Formula  Symmetry  Method  Result
CoFeSi₂  P4/mmm  MACE-MPA-0 (machine-learned potential)  isotropic shear modulus μ (Hill approximation) 134.2 GPa; VRH-averaged elastic modulus E 354.8 GPa; C11 532.9 GPa; C12 222.3 GPa; C13 259.6 GPa; C33 447.9 GPa
Ti₂WTaC₄  R3m  PET-OMAD-S (machine-learned potential)  isotropic shear modulus μ (Hill approximation) 162.2 GPa; VRH-averaged elastic modulus E 407.5 GPa; C11 485.6 GPa; C12 152.8 GPa; C13 195.5 GPa; C33 445.6 GPa
InCu₂Pd  P4/mmm  MACE-MPA-0 (machine-learned potential)  isotropic shear modulus μ (Hill approximation) 46.65 GPa; VRH-averaged elastic modulus E 123.8 GPa; C11 156.7 GPa; C12 107.6 GPa; C13 96.78 GPa; C33 155.3 GPa
Fr2MnCl6  Fm-3m  PBEsol  isotropic shear modulus μ (Hill approximation) 5.72 GPa; VRH-averaged elastic modulus E 14.68 GPa; C11 17.35 GPa; C12 8.16 GPa; C44 6.63 GPa; largest on-site spin moment 2.777 μB
CaKI₂Br  P1  PET-OMat-S (machine-learned potential)  isotropic shear modulus μ (Hill approximation) 4.10 GPa; VRH-averaged elastic modulus E 11.07 GPa; ω_max(Γ) of the simulation cell 190.3 cm-1; enthalpy of mixing ΔH_mix from the R-3 end members KCaBr₃ and KCaI₃ 5.887 meV/atom; ν_H 0.351; longitudinal wave speed c_L in a polycrystal 2.388 km s⁻¹
AlZn₃Cd₂  R-3m  PET-MAD-S 1.6 (machine-learned potential)  isotropic shear modulus μ (Hill approximation) 12.70 GPa; VRH-averaged elastic modulus E 35.96 GPa; C11 110.8 GPa; C12 75.63 GPa; C13 52.47 GPa; C33 80.08 GPa
B2 TiBe  -  PBEsol  isotropic shear modulus μ (Hill approximation) 77.70 GPa; VRH-averaged elastic modulus E 194.6 GPa; C11 185.1 GPa; C12 103.5 GPa; C44 119.4 GPa; ν_H 0.252
Ag₃ScAs₂O₈  C2/m  PBEsol  isotropic shear modulus μ (Hill approximation) 18.57 GPa; VRH-averaged elastic modulus E 52.48 GPa; ν_H 0.413; longitudinal wave speed c_L in a polycrystal 4.646 km s⁻¹
Co₂Y₂SiGe  Imma  PET-OMat-S (machine-learned potential)  isotropic shear modulus μ (Hill approximation) 52.61 GPa; VRH-averaged elastic modulus E 131.3 GPa; ω_max(Γ) of the simulation cell 354.1 cm-1; enthalpy of mixing ΔH_mix from the P4/nmm end members YCoSi and YCoGe 1.405 meV/atom; ν_H 0.248; longitudinal wave speed c_L in a polycrystal 5.054 km s⁻¹
CuPt₂Zr  I4/mmm  PET-OMAD-S (machine-learned potential)  isotropic shear modulus μ (Hill approximation) 74.50 GPa; VRH-averaged elastic modulus E 198.3 GPa; C11 246.6 GPa; C12 173.9 GPa; C13 155.5 GPa; C33 298.0 GPa
Bi₃In₈P₅  I-4m2  PET-OMat-S (machine-learned potential)  isotropic shear modulus μ (Hill approximation) 19.22 GPa; VRH-averaged elastic modulus E 50.17 GPa; ω_max(Γ) of the simulation cell 271.5 cm-1; enthalpy of mixing ΔH_mix from the F-43m end members InP and InBi 74.02 meV/atom; ν_H 0.306; longitudinal wave speed c_L in a polycrystal 3.485 km s⁻¹
AlTa₄C₂As  P-6m2  MACE-MPA-0 (machine-learned potential)  isotropic shear modulus μ (Hill approximation) 112.3 GPa; VRH-averaged elastic modulus E 287.8 GPa; C11 377.7 GPa; C12 143.5 GPa; C13 155.1 GPa; C33 313.2 GPa
SiGe₃N₄  Pm  PET-OMat-S (machine-learned potential)  isotropic shear modulus μ (Hill approximation) 74.17 GPa; VRH-averaged elastic modulus E 184.8 GPa; ω_max(Γ) of the simulation cell 888.5 cm-1; enthalpy of mixing ΔH_mix from the Pnnm end members SiN and GeN 5.048 meV/atom; ν_H 0.246; longitudinal wave speed c_L in a polycrystal 7.097 km s⁻¹
ZrSr₆O₈  Fm-3m  PET-OMAD-S (machine-learned potential)  isotropic shear modulus μ (Hill approximation) 54.99 GPa; VRH-averaged elastic modulus E 137.4 GPa; C11 169.3 GPa; C12 52.30 GPa; C44 52.75 GPa; ν_H 0.249
AuNi5Sn2  I4/mmm  PBEsol  isotropic shear modulus μ (Hill approximation) 67.98 GPa; VRH-averaged elastic modulus E 181.2 GPa; C11 253.7 GPa; C12 135.1 GPa; C13 155.0 GPa; C33 229.6 GPa
PdRb₂F₃Br  Amm2  SevenNet-0 (machine-learned potential)  isotropic shear modulus μ (Hill approximation) 8.18 GPa; VRH-averaged elastic modulus E 21.13 GPa; ν_H 0.291; longitudinal wave speed c_L in a polycrystal 2.631 km s⁻¹; transverse acoustic velocity v_T in polycrystalline form 1.428 km s⁻¹; Debye temperature derived from elastic moduli 163.3 K
Ca₃BPO₃  P6₃/mmc  PBEsol  isotropic shear modulus μ (Hill approximation) 46.55 GPa; VRH-averaged elastic modulus E 114.3 GPa; C11 165.7 GPa; C12 45.84 GPa; C13 31.79 GPa
Cu₅Ir₂  C2/m  PET-OMAD-S (machine-learned potential)  isotropic shear modulus μ (Hill approximation) 62.47 GPa; VRH-averaged elastic modulus E 170.1 GPa; ν_H 0.361; longitudinal wave speed c_L in a polycrystal 4.599 km s⁻¹; transverse acoustic velocity v_T in polycrystalline form 2.143 km s⁻¹; Debye temperature derived from elastic moduli 311.7 K
Nb₂MoN₃  P6₃/mmc  MACE-MPA-0 (machine-learned potential)  isotropic shear modulus μ (Hill approximation) 127.6 GPa; VRH-averaged elastic modulus E 338.3 GPa; C11 498.1 GPa; C12 212.0 GPa; C13 236.7 GPa; C33 543.1 GPa
Ca2SeTe  P-6m2  r2SCAN  isotropic shear modulus μ (Hill approximation) 9.39 GPa; VRH-averaged elastic modulus E 25.84 GPa; ν_H 0.376
YCaPS  R3m  PET-OMAD-S (machine-learned potential)  isotropic shear modulus μ (Hill approximation) 45.76 GPa; VRH-averaged elastic modulus E 111.8 GPa; C11 127.2 GPa; C12 34.00 GPa; C13 41.24 GPa; C33 114.5 GPa
BaScF5  P4/mmm  PBEsol  isotropic shear modulus μ (Hill approximation) 41.74 GPa; VRH-averaged elastic modulus E 110.4 GPa; C11 196.9 GPa; C12 102.5 GPa; C13 49.76 GPa
calcite lutetium borate  -  r2SCAN  isotropic shear modulus μ (Hill approximation) 70.52 GPa; VRH-averaged elastic modulus E 184.6 GPa; C11 300.8 GPa; C12 126.8 GPa; C13 113.4 GPa; C33 185.1 GPa
CuZnCa  P4/nmm  MACE-MPA-0 (machine-learned potential)  isotropic shear modulus μ (Hill approximation) 17.65 GPa; VRH-averaged elastic modulus E 45.99 GPa; C11 62.38 GPa; C12 20.21 GPa; C13 33.91 GPa; C33 49.46 GPa
Cs₃FrBr₄Cl₄  Amm2  r2SCAN  isotropic shear modulus μ (Hill approximation) 4.63 GPa; VRH-averaged elastic modulus E 11.91 GPa; ω_max(Γ) of the simulation cell 237.0 cm-1; enthalpy of mixing ΔH_mix from the C2/m end members FrBrCl and CsBrCl 0.657 meV/atom; ν_H 0.285; longitudinal wave speed c_L in a polycrystal 2.090 km s⁻¹
AlCuI₄  I-4  PBEsol  isotropic shear modulus μ (Hill approximation) 7.19 GPa; VRH-averaged elastic modulus E 17.10 GPa; C11 14.99 GPa; C12 1.46 GPa; C13 9.19 GPa
InB₅P₆  R3  GFN1-xTB (tight binding)  isotropic shear modulus μ (Hill approximation) 79.35 GPa; VRH-averaged elastic modulus E 196.8 GPa; C11 242.5 GPa; C12 86.49 GPa; C13 49.90 GPa; C33 277.0 GPa
GaNiPt  P6₃/mmc  PBEsol  isotropic shear modulus μ (Hill approximation) 75.10 GPa; VRH-averaged elastic modulus E 201.9 GPa; C11 338.8 GPa; C12 188.5 GPa; C13 125.0 GPa; C33 386.1 GPa
Hg2Zn4S3Se3  P3m1  PET-OMAD-S (machine-learned potential)  isotropic shear modulus μ (Hill approximation) 23.27 GPa; VRH-averaged elastic modulus E 62.13 GPa; C11 93.06 GPa; C12 49.65 GPa; C13 41.29 GPa; C33 115.6 GPa
LaCsO₂  R3m  PBEsol  isotropic shear modulus μ (Hill approximation) 22.71 GPa; VRH-averaged elastic modulus E 61.35 GPa; C11 151.1 GPa; C12 56.74 GPa; C13 25.30 GPa
TaMoPt2  Pmmm  MACE-MPA-0 (machine-learned potential)  isotropic shear modulus μ (Hill approximation) 118.4 GPa; VRH-averaged elastic modulus E 309.4 GPa; ν_H 0.306; longitudinal wave speed c_L in a polycrystal 4.931 km s⁻¹; transverse acoustic velocity v_T in polycrystalline form 2.605 km s⁻¹; Debye temperature derived from elastic moduli 345.0 K
SnNbBa₂O₆  Fm-3m  MACE-MPA-0 (machine-learned potential)  isotropic shear modulus μ (Hill approximation) 71.20 GPa; VRH-averaged elastic modulus E 166.2 GPa; ω_max(Γ) of the simulation cell 406.8 cm-1; ν_H 0.167; longitudinal wave speed c_L in a polycrystal 5.232 km s⁻¹; transverse acoustic velocity v_T in polycrystalline form 3.308 km s⁻¹